* diamond-cubic Ge (Fd-3m), Si on Ge's site next to interstitial F, at the measured lattice, charge +1, atom: Ge with 1 F at 1.99 Å and 3 Ge at 2.42 Å, 2.0 Å from the defect: r²SCAN Bader charge of Ge (ground state) 0.34 e, change in the Bader charge of Ge (from the perfect crystal) 0.34 e